{"formula": "orthorhombic NaC9", "sg": "Cmmm, orthorhombic", "xc": "r2SCAN+rVV10", "density [g/cm³]": 2.04, "E_hull (compound itself excluded from the hull) [meV per atom]": 34, "E_coh [eV per atom]": 7.02, "DOS(EF) [per eV per atom]": 0.20}